Simulation summary

Formula	Symmetry	System	Functional	Remark	Result
Fe3Ca2O8	P-1	(-111) facet, O termination above O and O	r2SCAN+U	-	surface relaxation Δz of the outer O atoms (relative to the slab center, outward positive) -0.02 angstrom
Ca4LaO10B3	Cm	Li replacing Ca, site 4b at 0.13 0.32 0.34	r2SCAN with HSE06 band edges	further charges may be stable	acceptor ionization energy (0/−) 1.39 eV; Ec − ε(0/−) 4.67 eV
Th3P4-type La3Te4	-	(110) facet, half a plane of Te termination above La	r2SCAN+rVV10	-	isotropic surface stress f (tensile positive) 0.9 N/m
Y2ScN3	Immm	(010) surface, ending in Y2ScN3 over Y2ScN3, from the bulk band edges	DFT-r2SCAN	-	ionization energy 3.4 eV
ErCuGe	P63mc	(10-10) surface, ending in half a plane of Er over CuGe	DFT-r2SCAN	-	isotropic surface stress f (tensile positive) -0.6 N/m
half-Heusler BiPdHo	-	-	r2SCAN with HSE06 band edges	-	p-type doping limit above the VBM -1.59 eV; n-type doping limit below the CBM -0.75 eV
rutile TiO2	-	vacancy-assisted diffusion of substitutional Y on Ti sites, q=-5	DFT-HSE06	The guest and the vacancy have formal charges of one sign, so they may repel, and be kept together only by the definition; this method missed its lab check	migration barrier along [0 0 1] 2.05 eV
Rh4HfY3	P4/mmm	(001) facet, half a plane of Y termination above Rh	DFT-r2SCAN	-	vacuum work function 2.2 eV
ZnCu2GeTe3S	Cm	N replacing S	r2SCAN+rVV10 with HSE06 band edges	-	acceptor ionization energy (0/−) 0.05 eV; Ec − ε(0/−) 0.44 eV
AgIn2SbTe2	Cmc21	interstitial H, in the growth that favours it most	r2SCAN+rVV10 with HSE06 band edges	further charges may be stable	formation energy for EF in the middle of the band gap 1.20 eV
VF5	Pnma	(100) facet, 2 F (out of VF2) termination above half a plane of F, half a plane of F, V, V (out of VF2), F, 3 F, 3 F, F, VF2, V and 4 F	r2SCAN+rVV10	-	surface formation energy 0.1 J/m²
4H-SiC	P63mc	Mg replacing Si paired with F replacing C	DFT-HSE06	-	binding energy (Fermi level at the valence band maximum, energy released on pairing) 2.14 eV; binding energy (Fermi level in the middle of the gap, energy released on pairing) 3.38 eV; binding energy (Fermi level at the conduction band minimum, energy released on pairing) 2.32 eV; binding energy (neutral pair from neutral constituents, energy released on pairing) 5.55 eV
SnTiO3	P21/m	(111) facet, Sn (out of SnO) termination above O, O, O (out of SnO) and Ti, from the bulk band edges	DFT-HSE06	-	ionization energy 5.6 eV
Y4.5In1.5WO12	R-3	random alloy	DFT-r2SCAN	-	ΔE_mix 8.6 meV/atom; ΔH_mix/[x(1 − x)] 0.145 eV per shared site; mass density 6.24 g/cm^3; volume expansion relative to Vegard's rule 0.6 %
ZnCN2	I-42d	S on N's site	r2SCAN with HSE06 band edges	further charges may be stable	ε(+/−) − Ev 2.76 eV; Ec − ε(+/−) 2.14 eV
LaSb5O12	R-3m	(01-12) facet, 2 O termination above LaSb, from the bulk band edges	DFT-HSE06	-	ionization energy 7.5 eV
Rh5Ta4Sb5	I-4	(312) facet, Sb (out of RhSb) termination above Ta2Rh3Sb (out of Ta4Rh4Sb4) and RhSb, from the bulk band edges	DFT-HSE06	-	ionization energy 4.9 eV
TaSe3	P21/m	(001) facet, Se termination above Se and Se	r2SCAN+rVV10	-	isotropic surface stress f (tensile positive) 0.6 N/m
Dy2OS2	Pnma	vacancy on the Dy sublattice, site 4c at 0.16 0.25 0.76	r2SCAN with HSE06 band edges	further charges may be stable; 4f levels left out	ε(3+/+) − Ev 0.48 eV; Ec − ε(3+/+) 2.65 eV; ε(+/3−) − Ev 1.17 eV; Ec − ε(+/3−) 1.96 eV
NaCl-type CaTe	-	(100) facet, CaTe termination above CaTe	r2SCAN+rVV10	-	surface relaxation Δz of the outer Ca atoms (relative to the slab center, outward positive) -0.11 angstrom; surface relaxation Δz of the outer Te atoms (relative to the slab center, outward positive) 0.08 angstrom
RbTiO5P	Pna21	self-trapped electron	DFT-r2SCAN	-	polaron self-trapping energy 0.80 eV; Ec − Et 1.78 eV; structural distortion energy ΔE_dist 0.98 eV; activation energy for hopping 0.22 eV
Ga2Sr3P4	C2/c	(110) facet, Sr termination above P	DFT-r2SCAN	-	surface relaxation Δz of the outer Sr atoms (relative to the slab center, outward positive) -0.20 angstrom
monoclinic ZrO2	P21/c	Fe interstitial defect	DFT-HSE06	-	ε(+/0) − Ev 4.47 eV; donor ionization energy (+/0) 0.78 eV; acceptor ionization energy (0/−) 4.88 eV; Ec − ε(0/−) 0.37 eV
HfZrO4	Pc	vacancy of O next to a vacancy of Zr, an ordered alloy	PBE0	v_O–v_Zr(-6) may not be converged	metastable ε(5−/6−) − Ev 5.88 eV